{"formula": "monoclinic C₆H₄ClNO", "sg": "P2₁", "case": "at a pressure of 1.5 GPa", "xc": "DFT-LDA", "theoretical smallest direct gap [eV]": 0.743}